LDA predicts that wz-GaN:Be,Ge with 4.17% Be and 4.17% Ge as percentages of all cation sites (no applied stress, one SQS realization with cell contents Ga44Be2Ge2N48) (remark: the same calculation in r2SCAN+rVV10 missed its lab check) has a basal-plane high-frequency permittivity ε_∞,11, 3 ∥ c of 5.63 and a high-frequency dielectric constant parallel to the c axis of 5.81. PBEsol gives wurtzite ZnO with Li on 4.17% of the cation sites and compensating vacancies on 2.08% of the O sites (stress-free, one quasi-random Zn46Li2O47 cell) (remark: the same calculation in r2SCAN+rVV10 missed its lab check) a basal-plane high-frequency permittivity ε_∞,11, 3 ∥ c of 5.11 and a high-frequency dielectric constant parallel to the c axis of 5.13. r2SCAN+rVV10 gives wurtzite ZnO with Y on 12.5% of the cation sites and compensating vacancies on 6.25% of the cation sites (stress-free, one quasi-random Zn39Y6O48 cell) (remark: this method missed its lab check) a basal-plane high-frequency permittivity ε_∞,11, 3 ∥ c of 4.15 and a high-frequency dielectric constant parallel to the c axis of 4.24. LDA predicts that wz-GaN:Ca,Zr with 16.7% Ca and 16.7% Zr as percentages of all cation sites ((0001) film, -2% biaxial strain, one Ga32Ca8Zr8N48 SQS) (remark: the same calculation in r2SCAN+rVV10 missed its lab check) has a basal-plane high-frequency permittivity ε_∞,11, 3 ∥ c of 6.39 and a high-frequency dielectric constant parallel to the c axis of 6.57.